Simulation summary

r2SCAN meta-GGA gives tetragonal RuMnSrGe2 (space group No. 129) a magnetic moment of 0.00 μB per atom.